Calculated properties

We ran r2SCAN+rVV10 on HBr on the bare (0001) facet of hexagonal La2O3 (associative (non-dissociative) adsorption at 0.83 nm⁻²) (remark: at best metastable, as a reacted form is lower in r2SCAN+rVV10) and found that its net Bader charge on the adsorbate is -0.01 e and its vacuum level shift on adsorption is -0.22 eV.
We ran r2SCAN+rVV10 on ZnMe2 adsorbed on bare Mo(110) (associative (non-dissociative) adsorption at 0.89 nm⁻²) (remark: at best metastable, as a reacted form is lower in r2SCAN+rVV10) and found that its net Bader charge on the adsorbate is -0.36 e and its work function change on adsorption is -0.41 eV.